Computed values

[GAM] arsenopyrite-type iridium pernitride, ε_[100] = -0.75%, uniaxial: strain energy = 1.084 meV atom⁻¹, uniaxial stress σ (positive in tension) = -4.511 GPa
[LAK] ordered In₀.₅Al₀.₅Sb (P4̄m2), ε_biax = -1.6% in the (001) plane: strain energy = 5.332 meV atom⁻¹, ⟨σ∥⟩ (tension positive) = -1.282 GPa